Calculated properties

the gas-phase reaction SiH3(OPh) → SiH2 + phenol; CCSD(T)//PBE0-D3(BJ) (remark: not checked against measurements); 298 K reaction enthalpy: 308.8 kJ/mol
hydrogen interstitial (H_i) in a-In-Ga-Zn-O with In:Ga:Zn = 1:1:4, 156-atom sample no. 3; HSE06 (remark: a learned potential made the glass; the activation energy is too high, to judge by measurements); percolation threshold energy for long-range hopping above the most stable site, charge state +1: 1.22 eV
amorphous oxide with a metal composition of In:Ga:Zn = 2:1:3, In atom (bonded to 5 O; 3.14 Å from the defect) at an O vacancy (charge +2; the missing O was bonded to 2 In and 2 Zn; nearest metals Zn at 2.5 Å, Zn at 2.5 Å, In at 2.5 Å, In at 3.0 Å and Zn at 3.1 Å); r2SCAN (remark: not checked against measurements; a learned potential made the glass; without the cell's charged background, about 0.2 eV higher per unit of positive charge; with the core hole its sign may differ); ΔE$_{B}$(In 1s, initial state) with respect to the pristine-film In average: 0.36 eV; initial-state In 1s core-level binding energy shift relative to the same atom in the defect-free structure: 0.04 eV
(100) face of β-ZrF$_{4}$, reaction Zr(OiPr)2* + F* + iPrOH(g) → Zr(OiPr)3* + HF(g) at a top Zr atom (originally bonded to 6 F), 1.54 nm² cell; HSE06-D3(BJ)//r2SCAN+rVV10 (remark: not checked against measurements; a state may be metastable); energy of reaction for ligand uptake: 0.67 eV